* ordered Sn₀.₅Ge₀.₅S₀.₅Se₀.₅(11-20) in #160, 4.0 Å film: DFT-LDA electron affinity 3.9 eV
* MgSn3O4 in I4mm, sheet, 1 layer: HSE06@PBE (remark: doubtful) electron affinity 1.7 eV
* LiBr, slab model of the (001) surface, about 14 Å thick: GGA-PBEsol electron affinity 1.7 eV
* Ag₂F(11-20) in #164, 7.2 Å film: PBE+D4 surface energy 1.0 J/m2
* Al₃As₂Sb in #119, neutral interstitial Al (Alᵢ), 30-atom cell, from the pure elements: revPBE+D3(BJ) (remark: doubtful: it includes the strain energy of another functional's geometry) formation energy 2.5 eV
* ZnO(10-10), 8.5 Å film: HSE06@PBE theoretical smallest direct gap 2.630 eV [measured: bulk ZnO (P63mc): band gap = 3.2 eV (300 K)]
* FeB-type TiSi in Pnma, (001) surface, 7.4 Å film: rev-vdW-DF2 density of states within about 0.2 eV of the Fermi level 1.028 states/eV per atom
* ordered Mg₁.₅Zn₀.₅Cd₃In₃ in #1: PET-OMat-S (machine-learned potential) formation energy 0.0 eV/atom
* Sn3SiGe4 in P-43m, Sb substituting for Sn, 1 in 12: TPSS (remark: doubtful) density of states within about 0.4 eV of the Fermi level 0.143 states/eV per atom
* ordered Hf₀.₂₅Ti₀.₇₅Si in #6, neutral Si vacancy (V_Si) (site 3 of 4), 32-atom cell, from the pure elements: optB88-vdW (remark: doubtful: it includes the strain energy of another functional's geometry) formation energy 2.5 eV
* VBC in P-6m2, neutral B interstitial, 36-atom cell: DFT-LDA density of states within about 0.4 eV of the Fermi level 0.547 states/eV per atom
* LiAgF₄(001) in #14, 12.1 Å film: r²SCAN theoretical band gap 0.9 eV
* 1T-HfS2 in P-3m1, neutral S interstitial, 27-atom cell, S-rich: PBE+D3(BJ) formation energy 1.6 eV
* KTl2Bi3S6 in C2/m: AM05 (remark: doubtful: it includes the strain energy of another functional's geometry) formation energy -0.5 eV/atom
* 15R-ZnS in R3m, (11-20) surface, 3.8 Å film: PBE+D3(BJ) (remark: doubtful: it includes the strain energy of another functional's geometry) surface energy 0.7 J/m2
* InAl3O6 in R3, Sn substituting for In, 1 in 4: DFT-LDA (remark: doubtful: it includes the strain energy of another functional's geometry) substitution energy 1.9 eV